{"compound": "VMoS₄", "space_group": "P6̄m2", "system": "substitutional Cl on the S site (next to 3 Mo), 1 out of 16", "method": "vdW-DF2", "electronic density of states near the Fermi level (within about 0.4 eV) [states/eV per atom]": 0.363, "spin polarization around the Fermi energy [%]": -19.94, "total spin magnetic moment of the cell [μ_B]": 2.273, "max. atomic spin moment ms [μ_B]": 0.546}
{"compound": "NbTiSi₄", "space_group": "F222", "system": "neutral vacancy on the Ti sublattice, 36-site supercell, all Δμ = 0 relative to the elemental phases", "method": "DFT (r2SCAN)", "energy of formation [eV]": 4.14}
{"compound": "TiZrHfN₃", "space_group": "P3m1", "system": "substitutional W on the Ti site, 1 out of 4", "method": "DFT (PBE)", "substitution energy E_sub [eV]": 3.34}
{"compound": "Ge", "space_group": "Ia-3", "system": "(110) surface, 5.0 Å film, hydrogen-capped", "method": "SevenNet-0 (machine-learned potential)", "γ (relative to bulk and molecular H₂) [J m⁻²]": 0.092}
{"compound": "MoWSe₄", "space_group": "P6̄m2", "system": "substitutional vanadium on the W site, 1 out of 4", "method": "rev-vdW-DF2", "unit cell dimension a [angstrom]": 3.310, "c lattice constant [angstrom]": 12.92, "mean distance between the dopant and its 6 nearest neighbours [angstrom]": 2.496, "volumetric strain based on volume per atom [%]": -0.678}
{"compound": "BiSb₃Se₂Te₄", "system": "substitutional Ti on the Sb site (site 2 of 3) in a sheet, 1 out of 6", "method": "DFT (PBE)", "remark": "doubtful: the moment doesn't fit the electron count, so bands are partly filled on this k-mesh", "total spin magnetic moment of the cell [μ_B]": 0.778, "max. atomic spin moment ms [μ_B]": 0.540}
{"compound": "ZnCdTe₂", "space_group": "P3m1", "system": "(112̄0) surface, 4.5 Å thick film", "method": "HSE06@PBE", "CBM depth below vacuum [eV]": 3.01}
{"compound": "cubic lanthanum oxide", "method": "DFT (LDA)", "computed largest spacing between adjacent energy levels near the Fermi level [eV]": 3.384, "computed HOMO-LUMO gap [eV]": 3.384, "experimental value": "La2O3 (C-form, Ia-3): optical gap 5.6 eV (film, onset of strong absorption, UV absorption edge)"}
{"compound": "CGeSi4", "space_group": "Imm2", "system": "(010) surface, 3.6 Å film", "method": "DFT (PBE)", "VBM depth below vacuum [eV]": 4.36}
{"compound": "La (lanthanum)", "system": "slab model of the (0001) surface, t ≈ 9 Å, outermost La atoms replaced with Sm", "method": "DFT (PBE)", "average nearest-neighbor distance ⟨dNN⟩ [angstrom]": 3.758, "geometric thickness (center to center of the outermost atoms) [angstrom]": 6.128, "nearest-neighbor distance between a substituted site and the rest of the film [angstrom]": 3.758}
{"compound": "wurtzite cadmium telluride", "system": "(112̄0) surface, 6.9 Å thick film", "method": "PBE0@PBE", "CBM depth below vacuum [eV]": 3.13, "experimental value": "CdTe (F-43m): electron affinity 4.28 eV (p-type)"}
{"compound": "alpha-iron(III) fluoride", "method": "hybrid DFT (HSE06)", "remark": "not the ground state", "computed largest spacing between adjacent energy levels near the Fermi level [eV]": 3.898, "computed HOMO-LUMO gap [eV]": 3.898, "max. atomic spin moment ms [μ_B]": 4.405, "experimental value": "ordered moment 4.45 μB (rhombohedral, for Fe, neutron diffraction)"}
{"compound": "Al₂S₃ (aluminum sulfide)", "space_group": "R3̄c", "system": "(101̄1) surface, 7.5 Å thick film", "method": "PET-OMat-S (machine-learned potential)", "surface energy γ [J m⁻²]": 0.09}
{"compound": "VTaC", "space_group": "P3m1", "system": "(112̄0) surface, 6.0 Å thick film", "method": "DFT (r2SCAN)", "electronic density of states near the Fermi level (within about 0.2 eV) [states/eV per atom]": 0.892}
{"compound": "Al₃NiPd", "space_group": "P3m1", "system": "(112̄0) surface, 8.1 Å thick film", "method": "revPBE", "electronic density of states near the Fermi level (within about 0.2 eV) [states/eV per atom]": 0.388}
{"compound": "In₂SbI", "space_group": "P6₃mc", "system": "isolated sheet, number of layers: 3", "method": "DFT (r2SCAN)", "remark": "doubtful", "VBM depth below vacuum [eV]": 3.84}
{"compound": "PdPtSi₂", "space_group": "Pmc2₁", "system": "(010) surface, 12.1 Å thick film", "method": "DFT (PBE)", "average nearest-neighbor distance ⟨dNN⟩ [angstrom]": 2.416, "separation of the film's two opposite outermost atomic planes [angstrom]": 10.91, "shortest interatomic distance [angstrom]": 2.379}
{"compound": "ZnSiCS", "space_group": "R3m", "system": "sheet, 5 layers", "method": "PBE+D3(BJ)", "electronic density of states near the Fermi level (within about 0.2 eV) [states/eV per atom]": 0.221}
{"compound": "Sn₄S₅Se₃", "space_group": "Pm", "system": "neutral vacancy on the Se sublattice (site 1 of 3), 24-site supercell, all Δμ = 0 relative to the elemental phases", "method": "PET-OMAD-S+D3(BJ) (machine-learned potential)", "energy of formation [eV]": 1.50}
{"compound": "GeSSe", "system": "isolated sheet", "method": "DFT (PBEsol)", "computed HOMO-LUMO gap [eV]": 0.000}
{"compound": "MoWN2", "space_group": "P-6m2", "system": "(11-20) surface, 4.3 Å film", "method": "rev-vdW-DF2", "electron work function [eV]": 4.55}
{"compound": "NbTa₅N₃", "space_group": "Cm", "method": "DFT (r2SCAN)", "electronic density of states near the Fermi level (within about 0.4 eV) [states/eV per atom]": 0.346}
{"compound": "VNb₂Ta₃N₆", "space_group": "P321", "method": "DFT (PBEsol)", "mass per unit volume [g/cm^3]": 10.90, "average nearest-neighbor distance ⟨dNN⟩ [angstrom]": 2.033, "unit cell dimension a [angstrom]": 5.141, "c lattice constant [angstrom]": 5.749, "mean bond length at the Nb site for 3-fold coordination [angstrom]": 2.148, "mean bond length at the V site for 3-fold coordination [angstrom]": 1.939}
{"compound": "CdHg3SeSTe2", "space_group": "Cm", "method": "DFT (r2SCAN)", "atomic volume [Å³/atom]": 31.5}
{"compound": "CuPt-ordered InGaAs2", "space_group": "R3m", "system": "Mg substituting for In, 1 in 7", "method": "DFT (r2SCAN)", "remark": "doubtful", "substitution energy E_sub [eV]": 0.10}
{"compound": "Si₄Ge₃C", "space_group": "P4̄3m", "method": "DFT (PBE)", "unit cell dimension a [angstrom]": 5.298}
{"compound": "CoRh", "space_group": "Amm2", "system": "(010) surface, 3.7 Å thick film", "method": "DFT (PBEsol)", "average nearest-neighbor distance ⟨dNN⟩ [angstrom]": 2.400, "separation of the film's two opposite outermost atomic planes [angstrom]": 2.178, "shortest interatomic distance [angstrom]": 2.319}
{"compound": "Y₂PCl₃", "space_group": "P4/mmm", "system": "neutral vacancy on the P sublattice, 24-site supercell, all Δμ = 0 relative to the elemental phases", "method": "SevenNet-0 (machine-learned potential)", "energy of formation [eV]": 2.17}
{"compound": "Ti2MnCo", "space_group": "Fm-3m", "system": "neutral Ti-on-Mn antisite, 32-atom cell, from the pure elements", "method": "RPBE", "remark": "doubtful: it includes the strain energy of another functional's geometry", "energy of formation [eV]": 2.02}
{"compound": "MgSiN₂ (magnesium silicon nitride)", "system": "slab model of the (110) surface, with a thickness of about 10 Å, orientation given in the ordered crystal's own axes", "method": "HSE06@PBE", "computed minimum direct energy gap [eV]": 4.151}
{"compound": "TiC", "system": "(001) film, about 9 Å thick", "method": "DFT (LDA)", "electronic density of states near the Fermi level (within about 0.2 eV) [states/eV per atom]": 0.175}
{"compound": "AlGaSb₂", "space_group": "Cm", "system": "(010) surface, 5.6 Å thick film", "method": "DFT (PBE)", "average nearest-neighbor distance ⟨dNN⟩ [angstrom]": 2.868, "separation of the film's two opposite outermost atomic planes [angstrom]": 3.545, "shortest interatomic distance [angstrom]": 2.803}